Calculated properties

PBEsol+D3 gives a 2D slab of AsP (space group R-3m, rhombohedral) (thickness of 3 layers) (remark: doubtful) a WF of 3.90 eV. DFT-HSE06 predicts that Ru2CuAl3(010) surface (space group Cmmm, orthorhombic) (d_slab = 12.5 Å) has a WF of 4.79 eV. DFT-r2SCAN gives a thin film exposing the (11-20) face of Pt2Zn4AlSi (around 10 Å in thickness, indices relative to the ordered structure's axes) a WF of 4.77 eV. DFT-PBEsol gives NbVRu2(110) surface (space group P4/mmm, tetragonal) (d_slab = 6.2 Å) a WF of 4.73 eV.